First-principles data

## one Ni adatom on strained Cu(100) (ε_xx = ε_yy = +3%)
RPBE results
remark: not checked against measurements
adatom migration barrier for hopping in the most favorable direction: 0.799 eV
surface exchange barrier: 0.386 eV

## isolated Ge adatom on Mo(211)
r2SCAN+rVV10 results
remark: this method missed its lab check on barriers; the slab's magnetism may be an artefact
adatom migration barrier for hopping in the most favorable direction: 0.508 eV
activation energy for adatom hopping in the second easiest direction: 1.736 eV
surface exchange barrier: 1.790 eV